- Y3CuO (space group P4/mbm): PBEsol electronic density of states near the Fermi level (within about 0.2 eV) 0.750 states/eV per atom
- RuO2 (space group P42/mnm): TPSS electronic density of states near the Fermi level (within about 0.2 eV) 0.543 states/eV per atom
- TiCo7 (space group P-6m2), +0.75% biaxial strain parallel to (0001): v2-sregTM (remark: doubtful) electronic density of states near the Fermi level (within about 0.2 eV) 1.022 states/eV per atom, spin polarization near EF -63.02 %, largest on-site spin moment 1.632 μB
- niccolite (NiAs), +2.25% biaxial strain parallel to (0001), zero out-of-plane strain: WC electronic density of states near the Fermi level (within about 0.2 eV) 0.643 states/eV per atom, average Fermi velocity 5.094 10⁵ m/s
- infinite-layer SrCuO2 (space group P4/mmm), -2.4% biaxial strain parallel to (100): HSE06 electronic density of states near the Fermi level (within about 0.2 eV) 0.141 states/eV per atom, total energy per atom referenced to zero strain 9.119 meV/atom, average of the two in-plane principal stresses (tension taken as positive) -5.038 GPa
- Al5PtPd2 (space group I4/mmm), same cell size and shape as Al5PtNi2: r2SCAN electronic density of states near the Fermi level (within about 0.2 eV) 0.188 states/eV per atom, modulus of rigidity (Hill average) 93.83 GPa, isotropic Young's modulus in the Voigt–Reuss–Hill (VRH) scheme 248.3 GPa, elastic stiffness coefficient c11 337.6 GPa, elastic stiffness coefficient c12 177.2 GPa, elastic stiffness coefficient c13 197.0 GPa
- NaInAs (space group P-1): LDA electronic density of states near the Fermi level (within about 0.2 eV) 0.038 states/eV per atom
- Cu3NS4 (space group I-42m): LDA electronic density of states near the Fermi level (within about 0.2 eV) 0.328 states/eV per atom
- CoFeAs (space group P4/nmm): r2SCAN electronic density of states near the Fermi level (within about 0.2 eV) 0.711 states/eV per atom, spin polarization near EF -48.41 %, largest on-site spin moment 2.670 μB
- YbNiIn2 (space group Cmcm): r2SCAN (remark: doubtful) electronic density of states near the Fermi level (within about 0.2 eV) 2.374 states/eV per atom
- CrFeH (space group Pmma), -0.75% biaxial strain parallel to (100): LAK electronic density of states near the Fermi level (within about 0.2 eV) 0.702 states/eV per atom
- Ta2Ir (space group I4/mmm): MS0 electronic density of states near the Fermi level (within about 0.2 eV) 0.879 states/eV per atom, average Fermi velocity 4.079 10⁵ m/s
- Mg2Au5P2 (space group P4/mmm), same cell size and shape as Mg2Pd5P2: vdW-DF3-opt2 electronic density of states near the Fermi level (within about 0.2 eV) 0.227 states/eV per atom
- La2Sc2HfZrPt4 (space group C222), +6.75% shear strain between [100] and [001]: r2SCAN electronic density of states near the Fermi level (within about 0.2 eV) 0.876 states/eV per atom, total energy per atom referenced to zero strain 16.43 meV/atom, τ_shear 3.256 GPa
- AgFeIr2 (space group Fm-3m): PBEsol electronic density of states near the Fermi level (within about 0.2 eV) 1.016 states/eV per atom, average Fermi velocity 3.035 10⁵ m/s, spin polarization near EF 61.92 %, largest on-site spin moment 2.898 μB
- Y3Ni2MnAl3 (space group P-62m): MS-B86bl electronic density of states near the Fermi level (within about 0.2 eV) 0.652 states/eV per atom, spin polarization near EF 17.64 %, largest on-site spin moment 3.026 μB
- Ti5Mo4 (space group P-3m1), +1.2% biaxial strain parallel to (10-10): MS-B86bl electronic density of states near the Fermi level (within about 0.2 eV) 1.161 states/eV per atom
- FeMn (space group Pm-3m): LDA electronic density of states near the Fermi level (within about 0.2 eV) 1.308 states/eV per atom, average Fermi velocity 2.885 10⁵ m/s, spin polarization near EF 48.35 %
- LaCu2As2 (space group P-3m1): PBEsol+U+SOC electronic density of states near the Fermi level (within about 0.2 eV) 0.553 states/eV per atom
- SrAlO3 (space group Pm-3m), same cell size and shape as SrFeO3: r²SCAN+SOC electronic density of states near the Fermi level (within about 0.2 eV) 0.741 states/eV per atom
- body-centered cubic Pt: SCAN electronic density of states near the Fermi level (within about 0.2 eV) 0.778 states/eV per atom, average Fermi velocity 8.386 10⁵ m/s
- MnCo2Tl3 (space group P4/mmm): rVV10 electronic density of states near the Fermi level (within about 0.2 eV) 0.985 states/eV per atom, spin polarization near EF -52.50 %, largest on-site spin moment 3.595 μB
- ZrTiSi3 (space group Cmmm): PBEsol electronic density of states near the Fermi level (within about 0.2 eV) 0.478 states/eV per atom, modulus of rigidity (Hill average) 68.65 GPa, isotropic Young's modulus in the Voigt–Reuss–Hill (VRH) scheme 173.3 GPa, Poisson's ratio (Voigt–Reuss–Hill average) 0.262, isotropic aggregate VP 6.934 km s⁻¹, vt (polycrystal) 3.937 km s⁻¹
- Pt3Cu4 (space group R3m), +3% biaxial strain parallel to (10-10), zero out-of-plane strain: PBEsol electronic density of states near the Fermi level (within about 0.2 eV) 0.543 states/eV per atom, total energy per atom referenced to zero strain 31.91 meV/atom, average of the two in-plane principal stresses (tension taken as positive) 12.17 GPa
- Ta4ZnTlC2 (space group P-6m2): PBEsol electronic density of states near the Fermi level (within about 0.2 eV) 0.361 states/eV per atom
- W3Sn (space group Pm-3n): HSE06 electronic density of states near the Fermi level (within about 0.2 eV) 0.434 states/eV per atom, modulus of rigidity (Hill average) 127.8 GPa, isotropic Young's modulus in the Voigt–Reuss–Hill (VRH) scheme 331.0 GPa, elastic stiffness coefficient c11 507.8 GPa, elastic stiffness coefficient c12 149.1 GPa, elastic stiffness coefficient c44 101.6 GPa
- InAlB2P4 (space group P3m1), -4.5% biaxial strain parallel to (0001), zero out-of-plane strain: r2SCAN electronic density of states near the Fermi level (within about 0.2 eV) 0.189 states/eV per atom, total energy per atom referenced to zero strain 51.75 meV/atom, average of the two in-plane principal stresses (tension taken as positive) -11.54 GPa
- Hf2VNiSi4 (space group Pmm2), same cell size and shape as Hf2TiNiSi4: PBEsol electronic density of states near the Fermi level (within about 0.2 eV) 0.608 states/eV per atom
- rutile-type PdF2 (space group P42/mnm): PBEsol+SOC (remark: doubtful: a missing or small moment may come from starting with too little spin, or none) electronic density of states near the Fermi level (within about 0.2 eV) 0.821 states/eV per atom
- W2IrPt (space group Pmmm): WC electronic density of states near the Fermi level (within about 0.2 eV) 0.562 states/eV per atom, average Fermi velocity 4.907 10⁵ m/s
- NbSnAs (space group P4/nmm): PBEsol electronic density of states near the Fermi level (within about 0.2 eV) 0.371 states/eV per atom, modulus of rigidity (Hill average) 40.29 GPa, isotropic Young's modulus in the Voigt–Reuss–Hill (VRH) scheme 109.5 GPa, elastic stiffness coefficient c11 210.7 GPa, elastic stiffness coefficient c12 111.4 GPa, elastic stiffness coefficient c13 63.04 GPa
- PtTiGeSi (space group P4mm): M06-SX electronic density of states near the Fermi level (within about 0.2 eV) 0.459 states/eV per atom, average Fermi velocity 6.411 10⁵ m/s